compound; symmetry; case; theory; remark; ionisation energy [eV]; experiment
ScNbP2Br2; Pm; nanosheet, 1 layer; HSE03; doubtful; 6.1; -
Cd3STe2; I-4m2; (100) surface plane, 4.5 Å film; GGA-PBE; -; 5.3; -
Ta2O5; Pmmn; (100) surface, 7.7 Å film; GGA-PBEsol; -; 6.5; -
strontium boride SrB6; Pm-3m; (311) surface plane, 5.0 Å film; PBEsol+D3; -; 3.5; -
ordered Sc0.5In0.5N; P4/mmm; (110) surface plane, 9.1 Å film; rSCAN; -; 4.0; -
zirconium selenide ZrSe3; P2_1/m; nanosheet, 1 layer; LDA; -; 5.4; -
Ga3Al2As4Sb; R3m; (11-20) surface plane, 8.2 Å film; vdW-DF-cx; -; 4.9; -
Mg2Fe2Cl2I5Br; -; nanosheet; HSE06; -; 6.5; -
Ga5P4As; Cm; (010) surface, 3.9 Å film; GGA-PBEsol; -; 5.5; -
zinc-blende CdS; -; (110) surface plane, 18.6 Å film; GGA-PBE; -; 6.0; CdS (phase not stated): ionisation energy = 6.7 eV (single crystal, (110) face, 1x1 surface)
WSSe; -; Sb substituting for S in a sheet, 1 in 12; HSE06; doubtful; 5.3; -
ordered PbS0.5Se0.5; R-3m; (11-20) surface plane, 4.3 Å film; GGA-PBEsol; -; 4.7; -
ordered Ge0.5Sn0.5O2; P2_1/c; (001) surface plane, 10.3 Å film; revPBE; -; 6.9; -
rutile SnO2; -; (100) surface plane, 9.5 Å film; HSE06@PBE; -; 9.3; SnO2 (P42/mnm): ionisation energy = 8.6 eV
molybdenum selenide MoSe2; -; nanosheet; HSE06; -; 5.7; -
hexagonal Na3P; P6_3/mmc; (0001) surface plane, 13.2 Å film; GGA-PBEsol; -; 2.7; -
orthorhombic tridymite (SiO2); C222_1; (110) surface plane, 13.0 Å film; GGA-PBE; -; 6.9; SiO2 (amorphous): ionisation energy = 9.4 eV
zinc-blende GaN; F-43m; (110) surface, 9.5 Å film; GGA-PBE; -; 5.8; "GaN (P63mc): ionisation energy = 7.5 eV (p-type; sum of electron affinity and band gap)"
molybdenum sulfide MoS2; -; neutral Mo vacancy in a sheet, under +1.2% of biaxial strain in its plane, 36-atom cell; HSE06; doubtful; 6.1; -
indium gallium aluminum arsenide InGaAlAs3; P3m1; (11-20) surface plane, 6.2 Å film; rVV10; -; 5.2; -
A-type Y2O3; P-3m1; (0001) surface, 17.7 Å film; GGA-PBEsol; -; 6.4; -
chalcopyrite CuAlS2; -; (110) surface plane, 5.7 Å film; GGA-PBE; -; 5.7; -
ZrSSe; R3m; sheet, 3 layers; LDA; doubtful; 6.3; -
β-Ge3N4; -; (0001) surface plane, 7.7 Å film; PBE+D3(BJ); -; 5.9; -